Simulation summary

Within r2SCAN+rVV10, the etch step *GaBr2 + Br2(g) → *GaBr2-Br + Br (on 1 As), where Br is shared with In (Br2 splitting its Br-Br bond; once the site has reacted with 2 Br2) on bare In0.5Ga0.5As(110) surface (1.46 nm² surface cell) (remark: the alloy is an ordered stand-in; the reference surface relaxed to a lower form; the saddle covers only a later part of the step) is found to have an atomic charge of the reacting As atom at the transition state from Bader analysis of -0.24 e and an atomic charge of the reacting Ga atom at the transition state from Bader analysis of 1.18 e.
Within r2SCAN+rVV10, the reaction CCl4(g) → CCl3* + Cl* (dissociative adsorption; CCl3 goes to the As atom and Cl to the Ga atom) at two bonded surface atoms (bare Ga and bare As) on bare GaAs(110) surface (1.35 nm² surface cell) is found to have a Bader partial charge of the reacting arsenic atom at the transition state of -0.63 e, a Bader partial charge of the reacting gallium atom at the transition state of 0.85 e, a Bader partial charge of the reacting carbon atom at the transition state of 0.47 e and a Bader partial charge of the reacting chlorine atom at the transition state of -0.48 e.